First-principles data

Task: estimate the r²SCAN+rVV10 result for a surface Ru atom (bonded to H and 9 Ru; level with the adsorbate-free surface's top heavy atom; one of 3 alike) beside the adsorbed product of the step aniline → NHPh* + H* (aniline dissociates at a bond to H) on bare Ru(0001) (coverage 0.99 per nm²) (remark: the product may have lower forms).
Answer: bond length Ru-H 1.89 Å, shortest bond length Ru-Ru 2.57 Å and longest bond length Ru-Ru 2.72 Å